First-principles data

1. MgGa2GeN4 (Pmm2): DFT-PBEsol (remark: doubtful) total (electronic + ionic) dielectric constant 10.4
2. FePt2Ni (P4/mmm): DFT-PBEsol formation energy -0.19 eV atom⁻¹
3. OsSi4As4 (P1): r2SCAN+SOC (remark: doubtful: it includes the strain energy of another functional's geometry) formation energy -0.20 eV atom⁻¹
4. Y6AlGaCN (F-43m): MACE-MPA-0 (machine-learned potential) Hill shear modulus 61.91 GPa, Young's modulus (Voigt–Reuss–Hill average) 150.0 GPa, maximum zone-centre vibrational frequency of the computational cell 448.1 cm⁻¹, energy relative to the composition-weighted average of Y6AlGaN2 and Y6AlGaC2 in their Fm-3m forms -6.046 meV per atom, Poisson's ratio νH in the Hill approximation 0.211, longitudinal sound speed in the polycrystalline material 5.888 km/s
5. BiSb3Nb4O16 (P1): DFT-r2SCAN mean high-frequency relative permittivity 5.361, directionally averaged long-wavelength refractive index 2.315
6. K2NaOI (P4/mmm): DFT-PBEsol lowest zone-centre optic mode frequency (negative when imaginary) 53.40 cm⁻¹
7. Ti2TaAl3 (Cmmm): DFT-r2SCAN formation energy -0.41 eV atom⁻¹
8. AgGaSSe (R3m): rVV10 (remark: without LO-TO splitting) highest-frequency Γ mode without LO–TO splitting 307 cm⁻¹
9. stannite Cu2HgSiTe4, uniaxial strain ε = -0.8% along [100]: DFT-r2SCAN (remark: without LO-TO splitting) highest-frequency Γ mode without LO–TO splitting 351 cm⁻¹
10. Sc3Ru2Cu (Cmmm): DFT-PBEsol formation energy -0.48 eV atom⁻¹
11. LuRh2PtB (P4/mmm): DFT-PBEsol formation energy -0.86 eV atom⁻¹
12. Zr4Fe2Ni2Bi3Sb (C2): PET-OMat-S (machine-learned potential) atomic volume 20.0 Å^3/atom
13. KTlPb2Br6 (R3): DFT-PBEsol total (electronic + ionic) dielectric constant 17.5
14. Mg5ZnO6 (P2/m): PET-OMat-S (machine-learned potential) isotropic average of the lattice thermal conductivity tensor at room temperature 11.80 W/mK, mean κ_lat of the monoisotopic crystal at room temperature 12.25 W/mK
15. IrAl7 (Cmmm): DFT-r2SCAN average DOS within approximately ±0.2 eV of the Fermi level 0.311 states/eV per atom
16. WNb2C3 (Amm2): DFT-PBEsol room-temperature resistivity 44.2 uOhm cm